Calculated properties

HgTl₂PbCl₄ (mercury thallium lead chloride) in C2/m, #12, biaxially strained by -3% in the (100) plane, cell otherwise fixed by DFT (r2SCAN) => calculated bandgap energy 1.90 eV
In₃Al₃Sb₂As₄ in P3m1, #156 by hybrid DFT (HSE06) (remark: without LO-TO splitting) => highest phonon wavenumber at q = 0 (without LO–TO splitting) 372 cm-1
Li₃InAg₂At₆ in P31m, #157 by DFT (r2SCAN) => average volume per atom 40.9 Å³ per atom
La-Ti-Ni compound LaTi₂Ni in P4/mmm, #123, lattice parameters set to LaSc₂Ni values by vdW-DF-cx => DOS near EF (about ±0.2 eV) 2.036 states/eV per atom, mean Fermi speed 1.758 10⁵ m/s
D019 Ni₃Sn by DFT (PBEsol) (remark: without LO-TO splitting) => highest phonon wavenumber at q = 0 (without LO–TO splitting) 274 cm-1
Hf₃TeSe₅ in P31m, #157 by rev-vdW-DF2 => bulk modulus B0 33 GPa
Nb-Mo-Co compound Nb₂MoCo in P4/mmm, #123, +1.2% [001] uniaxial strain by TASK => DOS near EF (about ±0.2 eV) 0.604 states/eV per atom, mean Fermi speed 4.121 10⁵ m/s, degree of spin polarisation around EF 39.75 %, maximum atom-resolved spin moment 1.773 μ_B
YFe₂GeSi in I4mm, #107 by DFT (PBEsol) => softest optical mode frequency at q = 0 (negative if unstable) 146.0 cm-1
Ca₂EuLa₃Zn₃In₃ in Imm2, #44 by HSE12s => average volume per atom 29.2 Å³ per atom
Na2PdClBr3 in Amm2 by DFT (r2SCAN) => CBM effective mass 0.64 m_0
Co₄Al₃Ge (cobalt aluminum germanide) in Pmmm, #47 by r2SCAN+rVV10 => net spin moment 0.23 μ_B/atom
ordered Hf₀.₅Ti₀.₅Ag in P4mm, #99 by HSE12s => DOS near EF (about ±0.2 eV) 0.482 states/eV per atom, mean Fermi speed 4.641 10⁵ m/s
CsLiMgTe₂ (cesium lithium magnesium telluride) in I4̄m2, #119 by DFT (r2SCAN) => orientationally averaged effective hole mass (harmonic average) 1.054 m_0
Zr6HfAl in P-6m2 by hybrid DFT (HSE06) (remark: without LO-TO splitting) => highest phonon wavenumber at q = 0 (without LO–TO splitting) 232 cm-1
LiYS₂ (lithium yttrium sulfide) in P3̄m1, #164 by DFT (PBEsol) => C13 9.30 GPa, C33 94.23 GPa, C44 15.68 GPa, ν (Hill average) 0.253, vL (polycrystal) 5.074 km s⁻¹, transverse elastic wave velocity in the polycrystal 2.919 km s⁻¹
SnGeSeTe in P21/m, +2% uniaxial strain along [010] by hybrid DFT (HSE06) (remark: doubtful: the step to a band edge, which was taken from another method's bands, may not hold here) => calculated Eg (direct) 0.872 eV
LiNO₂ in Imm2, #44 by GAM => average volume per atom 10.8 Å³ per atom
ordered Mg₀.₅Hg₀.₅O in R3̄m, #166 by PET-OMAD-S (machine-learned potential) (remark: without LO-TO splitting) => highest phonon wavenumber at q = 0 (without LO–TO splitting) 655 cm-1
ZrPd2Au in I4/mmm, at 5 GPa by hybrid DFT (HSE06) (remark: without LO-TO splitting) => highest phonon wavenumber at q = 0 (without LO–TO splitting) 187 cm-1
BaCaIn₂Al₂Te₈ in P422, #89 by DFT (PBEsol) => orientationally averaged effective hole mass (harmonic average) 0.566 m_0, Voigt–Reuss–Hill shear modulus 14.58 GPa, Young's modulus (Voigt–Reuss–Hill average) 36.69 GPa, frequency of the highest optical mode at Γ in the computed cell 315.2 cm-1, enthalpy of mixing ΔH_mix from the P4/nbm end members BaInAlTe₄ and CaInAlTe₄ 1.950 meV/atom, ν (Hill average) 0.258
antiperovskite Sr₃SnO, +1.6% [001] uniaxial strain, lateral dimensions fixed by MACE-MPA-0+D3(BJ) (machine-learned potential) (remark: without LO-TO splitting) => highest phonon wavenumber at q = 0 (without LO–TO splitting) 234 cm-1
Pb4Zn2SnTe7 in R3m by hybrid DFT (HSE06) => calculated bandgap energy 0.00 eV
AgCuScAlS₄ in I4̄, #82 by DFT (PBEsol) => average volume per atom 20.4 Å³ per atom
Si₂S in Cmcm, #63, external pressure of 2 GPa by r2SCAN+rVV10 => average volume per atom 20.2 Å³ per atom
TlAlPAs in R3m by SevenNet-l3i5 (machine-learned potential) => C44 22.54 GPa, ν (Hill average) 0.282, vL (polycrystal) 4.084 km s⁻¹, transverse elastic wave velocity in the polycrystal 2.249 km s⁻¹, Debye temperature (elastic) 252.0 K
Zr-Nb-Ir compound Zr₃Nb₃Ir₂ in R32, #155 by DFT (PBEsol) (remark: without LO-TO splitting) => highest phonon wavenumber at q = 0 (without LO–TO splitting) 280 cm-1
Ga₅NAs₄ in I4̄m2, #119 by DFT (r2SCAN) (remark: without LO-TO splitting) => highest phonon wavenumber at q = 0 (without LO–TO splitting) 431 cm-1
BeOsGe (beryllium osmium germanide) in I4mm, #107 by RPA@r2SCAN => E_form -0.21 eV atom⁻¹
Ta₃TiN₂ (tantalum titanium nitride) in P3m1, #156 by optPBE-vdW => DOS near EF (about ±0.2 eV) 0.443 states/eV per atom
Au2CuSn in Pm by HSEsol => DOS near EF (about ±0.2 eV) 0.271 states/eV per atom
NaDyS2 in R-3m by DFT (PBEsol) => unit-cell parameter a 3.931 angstrom, c-axis length 19.72 angstrom, mass per unit volume 4.711 g cm⁻³, mean nearest-neighbor separation 2.760 angstrom; vs experiment: a = 3.978, c = 19.92 Å (α-NaFeO2 type, X-ray diffraction)
AuCrO₂ (gold chromium oxide) in R3̄m, #166 by DFT (r2SCAN) (remark: not the ground state; without LO-TO splitting) => highest phonon wavenumber at q = 0 (without LO–TO splitting) 648 cm-1